First-principles data

## gaseous GeCl3(Me-amd), name: trichloro(N,N'-dimethylacetamidinato)germane
binary-encounter-Bethe (BEB) theory on G0W0 levels//ωB97X-D3(BJ) results
remark: not checked against measurements
electron-impact ionization rate coefficient (Maxwellian electrons, kT = 2 eV): 6.7e-16 m³/s
electron-impact ionization rate coefficient (Maxwellian electrons, kT = 3 eV): 5.7e-15 m³/s
electron-impact ionization rate coefficient (Maxwellian electrons, kT = 5 eV): 3.8e-14 m³/s
electron-impact ionization rate coefficient (Maxwellian electrons, kT = 10 eV): 2e-13 m³/s

## w-AlN(0001) capacitor (W(110) electrodes, shorted, V = 0), 8 cation planes thick, bcc W strained to fit the film, abrupt single-domain model, polarized from bottom to top, with one N vacancy in the layer of cation plane 4 from the bottom, one per 42 Å², neutral cell, planes counted from the interface that the polarization points away from
r2SCAN+rVV10 results
remark: not checked against measurements
mean cation Bader charge in cation plane 7: 2.39 e
mean cation Bader charge in cation plane 8: 2.17 e

## a single B adatom on bare NiSi(010), in the setting Pnma, whose b is the shortest axis
transition-state theory on rev-vdW-DF2 with r2SCAN+rVV10's prefactor results
remark: the same calculation in r2SCAN+rVV10 missed its lab check on barriers; a lower route may have been missed; it lies within the top layers, so is no ordinary adatom; probably depends on the cell's size; the thin slab distorts; the surface is metastable, as it has a lower form; the prefactor is assumed, and may be tenfold off
rate per path of hopping in the second easiest direction (25 °C): 3.1e-07 s⁻¹
rate per path of hopping in the second easiest direction (100 °C): 0.0026 s⁻¹
rate per path of hopping in the second easiest direction (250 °C): 80 s⁻¹
rate per path of hopping in the second easiest direction (400 °C): 25000 s⁻¹

## HfSiO<sub>4</sub> [I4<sub>1</sub>/amd], (La<sub>Hf</sub>–P<sub>Si</sub>) defect complex, charge +1, spin 1/2, about C2v symmetry, nucleus: P with 4 O at 1.53 to 1.54 Å, part of the defect, 5.31 Å from the atom with the most spin
DD-PBE0 on HSE06 geometries results
remark: the isotropic part lacks core polarization
isotropic ³¹P hyperfine coupling a: -0.13 MHz
axial ³¹P hyperfine coupling b (A∥ = a + 2b): -0.19 MHz

## Ge(100)-(2×1):Cl with one Cl per dimer atom, etch step (*Ge)2(*GeCl)GeCl + H2O(g) → (*Ge)2GeCl(OH) + *GeHCl (H2O breaking the Ge-Ge dimer bond), 1.28 nm² cell
r2SCAN+rVV10 results
remark: not checked against measurements
adsorption energy before reaction (negative if bound): -0.59 eV

## bare (110)-oriented RuO<sub>2</sub> surface, ordered monolayer of the carboxylic acid C5H10O2 (R-COOH → RCOO* + H*, R = butyl, H* on a surface anion), 3.4 molecules per nm², 2 per cell
rev-vdW-DF2 results
remark: this kind of calculation missed its lab check; r2SCAN+rVV10's magnetism here may be an artefact; such changes were mostly too negative; without spin, though the layer may be magnetic
change in work function on coating: -0.78 eV

## hydrogen interstitial (H_i) in a-In-Sn-Zn-O with In:Sn:Zn = 3:1:2, 145-atom sample no. 5, Fermi level at the conduction band minimum, against ½H2
HSE06 (relaxed in HSE06) results
remark: a learned potential made the glass; the activation energy is too high, to judge by measurements on In-Ga-Zn oxides
lowest formation energy plus long-range migration barrier (charge +1): -0.23 eV

## ZnGaInO<sub>4</sub>, O primary knock-on atom (PKA), layered, Ga/Zn-ordered structure, axes b < a < c, bonded to 2 Ga and 2 Zn, 182-atom cell at 0 K, kicked about 3° off [010], 33° from pointing at a bonded neighbour, on a line that passes 0.2 Å from the O atom 3.3 Å ahead
r2SCAN molecular dynamics results
remark: may be off, as a trajectory didn't conserve energy well
farthest excursion of the struck atom (after a recoil of 17.2 eV): 3.85 Å

## α-cristobalite SiO2(101) with 4.9 OCH3 per nm², surface O atom (bonded to H and Si; donating an H bond to N; 1.2 Å below the adsorbate-free surface's top heavy atom) beside reacted NH3 (split into CH5N (with CH3 from the slab, with no bond to the surface) and H (on O)), coverage 0.61 per nm²
r2SCAN on r2SCAN+rVV10 geometries results
remark: other products may be lower
Bader charge of O (ground state): -1.51 e
Bader charge of O (with the core hole, counting its charge): -0.85 e

## OH-terminated m-ZrO<sub>2</sub>(-111) (4.5 bridging OH nm⁻²), N atom (bonded to 2 C and Zr, and to Zr of the surface; one of 2 alike) of intact adsorbed ZrCp(NMe2)3, coverage 0.75 per nm²
PBEsol ΔSCF on r2SCAN+rVV10 geometries results
remark: not checked against measurements; partly dissociated, with a bond stretched by over 18%; a bond of the surface opens
core-level N 1s binding-energy shift (relative to N bonded to 2 C and Zr in gaseous ZrCp(NMe2)3, a mean over 3 such atoms): -0.33 eV

## adsorbate-free Rh(111), band of the Mo-F stretch of F bonded to Mo and Rh (mixed with the skeletal bend at Rh bonded to F and 9 Rh; the lower in wavenumber of 2 such; one mode per cell) at the reacting site after the step MoF6 → MoF5* + F*, 1.0 nm² cell
DFT (PBEsol) results
remark: not checked against measurements; the product may have lower forms
infrared intensity (per cell, field normal to the surface): 0.1 km/mol

## decomposition of chemisorbed or physisorbed SiH<sub>2</sub>F to surface-bound SiH<sub>2</sub> and F on Co/Si-terminated CoSi<sub>2</sub>(110)
rev-vdW-DF2 results
remark: this method missed its lab check
activation barrier from the adsorbed reactant: 0.79 eV

## a-In–Ga–Zn–O with cation ratio In:Ga:Zn = 5:1:6, O atom (bonded to 2 In and 2 Zn; 2.97 Å from the defect) at an O vacancy holding one H (charge -1; as H on metal; the missing O was bonded to 1 In and 2 Zn; nearest metals Zn at 1.9 Å, Zn at 2.0 Å, In at 2.4 Å, In at 2.7 Å and Zn at 2.8 Å)
HSE06 on r2SCAN geometries results
remark: such values missed their lab check; a learned potential made the glass; metals trap two of the electrons, and in HSE06 such forms are almost never as stable as charge +1; the sign means little, as η is near 1
quadrupole coupling C_Q of ¹⁷O: 2.90 MHz

## P21/c HfO<sub>2</sub> with 9.38% of the cations replaced by Sc and 9.38% by V, stress-free, one quasi-random Hf26Sc3V3O64 cell
r2SCAN+rVV10 results
remark: not checked against measurements
Hill bulk modulus: 186 GPa
Hill shear modulus: 87 GPa

## In-Ga-O in the amorphous phase (In:Ga at. ratio 1:2), Ga atom (bonded to 6 O at 1.91 to 2.17 Å), defect-free, quenched sample 4
LAK on r2SCAN geometries results
remark: such values missed their lab check; a learned potential made the glass
quadrupole coupling C_Q of ⁷¹Ga: -6.2 MHz

## interstitial O near the interface of SiO<sub>2</sub> with the ±c faces of 4H-SiC, 2.2 Å into the 4H-SiC from interface 2, the C face, (000-1), of 4H-SiC against SiO2, bonded to 3 Si at charge +2, bonded to 1 C + 2 Si at charge -2, Fermi level at the VBM of 4H-SiC, against O2 molecules
DFT (r2SCAN) results
remark: one site in one model; includes a wider rearrangement of the stack; involves a charge that breaks a bond of the interface's own; the defect moves or rebonds away from this site; its depth differs with its charge; not checked against measurements
formation energy (charge +1): -1.73 eV

## corundum (Al<sub>2</sub>O<sub>3</sub>), (N<sub>O</sub>–Zn<sub>Al</sub>) defect complex, charge +1, spin 1/2, about C1 symmetry, nucleus: Al with 5 O at 1.86 to 1.96 Å and 1 N at 2.03 Å, 2.03 Å from the atom with the most spin
PBEsol on HSE06 geometries results
remark: this charge is never the stable one
quadrupole coupling eQVzz/h of ²⁷Al: 3.25 MHz
net spin on the atom (in its Voronoi cell): -0.003 electrons

## Pca2₁ HfO<sub>2</sub> with 12.5% Al on cation sites, compensated by vacancies on 3.12% of O sites, (111) film at -2% biaxial strain, one quasi-random Hf28Al4O62 cell, uniform polarization reversal with the polar and spacer layers swapping roles
HSE06 on r2SCAN+rVV10 geometries results
remark: a more distorted form of the stress-free polar phase is lower
computed band gap (at the transition state): 5.7 eV

## 4H-SiC [P6<sub>3</sub>mc], Sc<sub>Si</sub> defect, 4H polytype, charge 0, spin 1/2, on the quasi-cubic site of Si, about Cs symmetry, nucleus: C with 4 Si at 1.87 to 1.89 Å, 2.95 Å from the atom with the most spin, mean of 2 alike
r2SCAN on HSE06 geometries results
remark: in a test radical the isotropic part was over 25% off the all-electron value
isotropic ¹³C hyperfine coupling a: 3.97 MHz
axial ¹³C hyperfine coupling b (A∥ = a + 2b): 2.24 MHz

## TaCl<sub>5</sub> adsorbate on a clean AlN(10-10) substrate, coverage 1.08 per nm², reacted: split into TaCl4 (on Al and N) and Cl (on Al), 1 Ta-Cl bond opened
r2SCAN+rVV10 results
remark: not checked against measurements; other products may be lower
reactive adsorption energy from the gas (negative if exothermic): -5.93 eV

## intermediate in aqueous H<sub>3</sub>PO<sub>4</sub> etching of the Si-N bond of Si(OH)<sub>3</sub>-NHSiH<sub>3</sub>, a silicon nitride cluster model, 6 further explicit waters, etchant at 1 mol/L, associative path; at this point: adduct
ωB97M-V/SMD//B3LYP-D4 results
Si-N Wiberg bond order (bond to the leaving group): 0.41
intrinsic atomic orbital charge on the central Si: 1.85 e
intrinsic atomic orbital charge on the leaving N: -0.93 e

## Pd₁ on H-passivated diamond(111) (one H per top C atom)
DFT (PBEsol) results
remark: the same calculation in r2SCAN+rVV10 missed its lab check on barriers
hopping diffusion barrier in the easiest direction: 0.063 eV

## reaction Mo((CH<sub>3</sub>)<sub>3</sub>CN)2(N(CH<sub>3</sub>)<sub>2</sub>)2* → Mo((CH<sub>3</sub>)<sub>3</sub>CN)2(CH<sub>3</sub>NCH<sub>2</sub>)(N(CH<sub>3</sub>)<sub>2</sub>)* + H* on Mo(110) precovered with 4.6 CO per nm², 1.75 nm² cell
harmonic transition-state theory on r2SCAN+rVV10//rev-vdW-DF2 results
remark: the same calculation in rev-vdW-DF2 missed its lab check on clean surfaces' barriers; may be too fast, as any rise to the separated fragments isn't counted
log10 of the forward rate constant in s⁻¹ (200 °C): 9.4
log10 of the forward rate constant in s⁻¹ (300 °C): 10.1
log10 of the forward rate constant in s⁻¹ (400 °C): 10.6

## BN [F-43m], Si<sub>i</sub> defect, in the growth that favours it most, with chemical potentials relative to the elements of 0 eV for Si
r2SCAN with HSE06 band edges results
remark: a lower state may be missing; the guest may have taken a host atom's site; not converged with the cell's size; not checked against measurements
formation energy with Fermi level at valence band top (charge -1): 18.86 eV

## isolated niobium adatom on an unsupported 2H-WS<sub>2</sub> monolayer
hybrid DFT (HSE06) results
remark: a charge is only barely stable
highest stable charge: 2 e
lowest stable charge: 0.00 e

## hydroxyl-covered monoclinic HfO<sub>2</sub>(-111) with OH densities of 2.3 nm⁻² (terminal) and 2.3 nm⁻² (bridging), C atom (in C6H14O2Ti; bonded to 3 H and C; 3.6 Å above the adsorbate-free surface's top heavy atom; one of 2 alike) of the adsorbed product of the step O-H* + O-Ti(OiPr)3* → (O)2Ti(OiPr)2* + iPrOH (earlier: Ti(OiPr)4 binds at O-H and loses OiPr as iPrOH), coverage 0.76 per nm²
r2SCAN ΔSCF on r2SCAN+rVV10 geometries results
remark: its lab check passed, but had no case like this; the product may have lower forms
core-level C 1s binding energy (from the vacuum level of the adsorbate-free surface, calibrated to one measured line): 290.00 eV

## one Ir interstitial in carbon-doped oxide (SiCOH) with one in four bridges being CH<sub>2</sub>, charge +3, mean over cells' lowest sites
DFT (r2SCAN) results
remark: the glass is a bond-switching model
Bader charge of Ir: 0.10 e
net spin moment: 0.0 μB

## single Cr atom adsorbed on Si(111) with a monolayer of F (one atop each top-layer Si atom)
rev-vdW-DF2 results
remark: the same calculation in r2SCAN+rVV10 missed its lab check on metal adatoms; an idealized termination
adsorption energy from the free atom (negative if bound): -1.268 eV

## Si dangling bond with three Si back-bonds in the near-interface region of Si(001) covered by HfSiO<sub>4</sub>, 0.5 Å into the Si from interface 2, the lower (001) face of Si against HfSiO4, total charge 0, reaction: Si• + HCl → Si-Cl + H
DFT (r2SCAN) results
remark: one path at one site in one model; the released atom ends up bonded, not free; not checked against measurements
reaction energy (final less initial state): -1.32 eV

## In-Ga-O in the amorphous phase (In:Ga at. ratio 1:5), O atom (bonded to 3 Ga at 1.83 to 2.04 Å) (the lower in coupling of 2 such), defect-free, quenched sample 3
LAK on r2SCAN geometries results
remark: such values missed their lab check; a learned potential made the glass
quadrupole coupling C_Q of ¹⁷O: 5.13 MHz

## wurtzite GaN [P63mc], Fe on Ga's site next to In on Ga's site, charge 0, spin 5/2, about Cs symmetry
PBEsol on HSE06 geometries results
net spin on all the Fe atoms: 3.82 electrons
net spin on all the Ga atoms: 0.17 electrons
net spin on all the In atoms: 0.01 electrons
net spin on all the N atoms: 1.00 electrons

## a-Si<sub>3</sub>N<sub>4</sub> surface model with 4.3 NH<sub>2</sub> sites and 4.3 NH sites per nm², etch step (*N)2(*NH)SiF + HF(g) + NH3(g) → (*N)(*NH)SiF2 + *NH + NH3(g) (HF breaking the Si-N back bond (to *N), with NH3 as the proton's relay), at the Si that starts bonded to F at 1.61, N at 1.70, N at 1.78 and N at 1.82 Å, whose 1.78 Å bond breaks, 1.16 nm² cell
r2SCAN+rVV10 results
remark: one patch of a glass that a learned potential made; one site of one small amorphous model; the surface is metastable, as it has a lower form
highest occupied level of the slab (before the step, relative to vacuum): -4.74 eV
lowest unoccupied level of the slab (before the step, relative to vacuum): -0.89 eV